Computed values

ReO3-type WO₃, -3% uniaxial strain along [110] | r²SCAN | strain energy: 9.756 meV per atom | uniaxial stress (tension positive): -7.278 GPa
cubic CaTiO3 (Pm-3m) | DFT-LDA | ρ_calc: 4.082 g/cm3 | average nearest-neighbor distance ⟨d_NN⟩: 2.063 Å | a-axis lattice constant: 3.810 Å | ⟨d_NN⟩ (Ca site, 12-fold coordination): 2.694 Å; vs experiment: a = 3.897 Å (cubic perovskite, high-temperature phase, above 1634 K); CaTiO3 (monoclinic): density 4.02 g/cm³
SrHfO₃ (Cmcm) | MS2 | computed VBM–CBM gap: 4.21 eV; vs experiment: SrHfO3 (cubic perovskite, Pm-3m): band gap 6.1 eV
α-HgS | HSE | computed VBM–CBM gap: 2.01 eV; vs experiment: band gap 2.03 eV (α (cinnabar), 298 K, direct)
WMoS4 (P-6m2), +2% uniaxial strain along [11-20] | DFT-LDA (remark: doubtful) | conduction-band effective mass: 0.57 mₑ
TiTa5C6 (P-3m1) | GGA-PBEsol | V/N: 10.8 A^3/atom
BiNb₂SbS₄ (P-3m1) | GGA-PBE | a-axis lattice constant: 3.386 Å | c lattice constant: 17.42 Å | ρ_calc: 6.190 g/cm3 | average nearest-neighbor distance ⟨d_NN⟩: 2.569 Å | d_min(Sb–first shell): 2.772 Å | distance from antimony to the furthest atom in its first coordination sphere: 2.772 Å
CaBrCl (P2/m) | MACE-MPA-0 (machine-learned potential) | V/N: 31.7 A^3/atom
WMoS₂Se₂ (Pm) | GFN1-xTB (tight binding) | V/N: 18.2 A^3/atom
Sr4Bi2PN (Amm2) | r²SCAN | a-axis lattice constant: 5.640 Å | unit cell dimension b: 4.087 Å | c lattice constant: 21.47 Å | ρ_calc: 5.460 g/cm3 | average nearest-neighbor distance ⟨d_NN⟩: 2.877 Å
Cd2SeTe (R3m), -3% biaxial strain in the (0001) plane | vdW-DF2 | lowest zone-centre optic mode frequency (negative when imaginary): 31.77 1/cm
Pt₂Ru₂GeSi (R3m) | DFT-LDA | average DOS within approximately ±0.4 eV of the Fermi level: 0.747 states/eV per atom
ZrTi₃O₈ (C222), +1.5% uniaxial strain along [010], other dimensions held | GGA-PBE (remark: doubtful) | directional harmonic mean hole mass ⟨1/m_h*⟩⁻¹: 2.866 mₑ
Al₃P₂As (I-4m2), on the lattice of Ga3P2As | GW (G0W0 from PBE) | computed minimum direct energy gap: 2.545 eV
CoAg (P-6m2) | GGA-PBE | a-axis lattice constant: 2.716 Å | c lattice constant: 4.595 Å | ρ_calc: 9.437 g/cm3 | average nearest-neighbor distance ⟨d_NN⟩: 2.716 Å
WMoN₂ (Pmm2), -2.4% uniaxial strain along [001] | MACE-MPA-0 (machine-learned potential) | strain energy: 9.718 meV per atom | uniaxial stress (tension positive): -13.52 GPa